Computed values

[rev-vdW-DF2] reaction AlH(CH3CH(CH3)O)* → Al(CH3CH(CH3)O)* + H* on Al-terminated γ-TiAl(110): Al-H bond length in the transition state (breaking bond) = 2.27 Å, magnitude of the imaginary vibrational wavenumber at the saddle point, slab kept rigid = 208 cm⁻¹, Bader charge on the adsorbate in the transition state (net) = -1.60 e, zero-point energy contribution to the forward activation barrier = -0.04 eV
[rev-vdW-DF2] the reaction AlH(iPr-amd)* → Al(iPr-amd)* + H* on Cu(111), iPr-amd: N,N'-diisopropylacetamidinate: Al-H bond length in the transition state (breaking bond) = 2.02 Å, magnitude of the imaginary vibrational wavenumber at the saddle point, slab kept rigid = 222 cm⁻¹, Bader charge on the adsorbate in the transition state (net) = 0.64 e, zero-point energy contribution to the forward activation barrier = -0.07 eV
[rev-vdW-DF2] the reaction AlH3(N(CH3)3)* → AlH2(N(CH3)3)* + H* on Al/Ni-terminated NiAl(110) precovered with 4.3 CO per nm², 0.94 nm² cell: Al-H bond length in the transition state (breaking bond) = 2.34 Å, magnitude of the imaginary vibrational wavenumber at the saddle point, slab kept rigid = 249 cm⁻¹, Bader charge on the adsorbate in the transition state (net) = 0.25 e, zero-point energy contribution to the forward activation barrier = -0.05 eV
[rev-vdW-DF2] the reaction AlH(CH3)I* → Al(CH3)I* + H* on Al/Sc-terminated Al3Sc(111): Al-H bond length in the transition state (breaking bond) = 2.12 Å, magnitude of the imaginary vibrational wavenumber at the saddle point, slab kept rigid = 291 cm⁻¹, Bader charge on the adsorbate in the transition state (net) = -1.10 e, zero-point energy contribution to the forward activation barrier = -0.04 eV